Calculated properties

Formula & System & Method & Remark & Result \\
\hline
Ge(GeH$_{3}$)$_{3}$-GeH$_{3}$ + HO$_{2}$⁻ reaction (aqueous Ge-Ge oxidation, cluster model of Ge) & microsolvated by 3 additional H2O, c(etchant) = 1 mol/L, oxidation in multiple steps & LC-ωPBE-D3(BJ)/SMD//B3LYP-D4 & this method missed its lab check; ωB97M-V's barriers for Ge and SiGe are far above those from measured etch rates & Gibbs energy barrier at 25 °C (largest rise from the reactants or any minimum reached first) 148.0 kJ/mol; log10 of the Eyring rate per bond in s⁻¹ (25 °C, 1 mol/L of etchant) -13.1 \\
surface reaction Ta(N(CH$_{3}$)$_{2}$)(ads) → Ta(ads) + N(CH$_{3}$)$_{2}$(ads) on TaSi$_{2}$(10$\bar{1}$2) (Si termination) & - & RPBE//rev-vdW-DF2 & this method puts whole depositions too far uphill & reaction energy (each species adsorbed separately) 1.09 eV \\
single Ru adatom on Ru(0001) under 1.5% biaxial compressive strain & - & DFT-PBEsol & not checked against measurements; functionals disagree on its spin & hopping diffusion barrier in the easiest direction 0.519 eV \\
gaseous WCl5(AsH3) & name: (arsine)pentachlorotungsten & ωB97M-V//ωB97X-D3(BJ) & not checked against measurements; far from the other functionals & vertical ionization energy 8.56 eV; adiabatic ionization energy 8.32 eV; anion vertical detachment energy 3.80 eV \\